hybrid DFT (HSE06) gives the (010) facet of orthorhombic Fe₅As (space group Cmmm) (film thickness 11.8 Å) a theoretical bandgap of 0.00 eV. hybrid DFT (HSE06) predicts that a slab cut parallel to the (010) plane of strontium tungstate (thickness: approx. 12 Å, indexing: ordered cell, substitution: Se for outermost O) has a theoretical bandgap of 2.11 eV. DFT (PBEsol) gives hexagonal Ti₂Al (space group P6₃/mmc) a theoretical bandgap of 0.00 eV. hybrid DFT (HSE06) predicts that the (010) facet of monoclinic In₅P₂As₂Sb (space group Cm) (film thickness 8.6 Å) has a theoretical bandgap of 1.61 eV.